Computed values

Compound  Theory  Closest C(ads)–Mo(surf) contact [angstrom]  Closest H(ads)–Mo(surf) contact [angstrom]  C-H bond length of the adsorbed species [angstrom]  r_max(C–C), adsorbate-internal bonds [angstrom]
cyclo[CH2CH2CH2CHCH] adsorbed on Mo(111)  rev-vdW-DF2  2.28  2.09  1.14  1.54